Simulation summary

When a near-interface V_C at SiO2/4H-SiC(11-20) (4H-SiC side of interface 2, 0.8 Å deep, O_1Si_3 site) is calculated with HISS (remark: one site in one model; shallow levels aren't counted; the defect moves or rebonds away from this site; includes a wider rearrangement of the stack), the q at EF = E_CBM (4H-SiC) is 0.00 e.